Computed values

NbNiAuZn (space group P4mm) by r²SCAN => Nb 4d PDOS per atom integrated over occupied states 4.4, centre of gravity of the occupied Nb 4d states with respect to the Fermi energy -2.41 eV, Ni 3d PDOS per atom integrated over occupied states 8.9, centre of gravity of the occupied Ni 3d states with respect to the Fermi energy -2.19 eV, Au 5d PDOS per atom integrated over occupied states 9.7, centre of gravity of the occupied Au 5d states with respect to the Fermi energy -5.33 eV
O6 Ta2 W1 (space group P4₂/mnm, tetragonal) by r2SCAN+U => Ta 5d PDOS per atom integrated over occupied states 2.4, centroid of the occupied Ta 5d PDOS (E_VBM = 0) -6.16 eV, W 5d PDOS per atom integrated over occupied states 4.2, centroid of the occupied W 5d PDOS (E_VBM = 0) -2.87 eV, O 2p PDOS per atom integrated over occupied states 4.9, centroid of the occupied O 2p PDOS (E_VBM = 0) -5.46 eV